First-principles data

formula; space group; case; method; phonon-limited resistivity at 300 K [μΩ cm]
YCdSi; P-62m; on the lattice of YAgSi; r2SCAN; 86.7
Ti5WCu2; #139; -; PBEsol; 63.5
TaZr2MoP4; Pmm2; on the lattice of TaNb2MoP4; r2SCAN; 93.4
Y2Cu2In; #71; -; r2SCAN; 38.5